harmonic transition-state theory on rev-vdW-DF2 predicts that the reaction Ru(EtCp)(dmpd)* → Ru(CH3C(CH)CHC(CH2)CH3)(EtCp)* + H* on Ru(0001) precovered with 1.3 (EtCp) per nm² (1.59 nm² cell, dmpd: 2,4-dimethylpentadienyl) (remark: this method missed its lab check on clean surfaces' barriers; the barrier may be too high, as the path starts above the reactants' lowest state; may be too fast, as any rise to the separated fragments isn't counted) has a log10 k$_{fwd}$ (s⁻¹) at 200 °C of 7.2, a log10 k$_{fwd}$ (s⁻¹) at 300 °C of 8.1 and a log10 k$_{fwd}$ (s⁻¹) at 400 °C of 8.7.
harmonic transition-state theory on r²SCAN+rVV10//rev-vdW-DF2 gives *MoO$_2$Cl$_2$ + *Si → *MoO$_2$Cl + *SiCl on Mo(110) (remark: the same calculation in rev-vdW-DF2 missed its lab check on barriers; only an estimate, as no saddle converged) a log10 of the forward rate constant in s⁻¹ at 200 °C, per site at unit coverages of -3.9, a log10 of the forward rate constant in s⁻¹ at 300 °C, per site at unit coverages of -1.0, a log10 of the forward rate constant in s⁻¹ at 400 °C, per site at unit coverages of 1.1 and a log₁₀(k_−1/s⁻¹), reverse step, per site with θ = 1 for each reacting adsorbate, T = 300 °C of 2.7.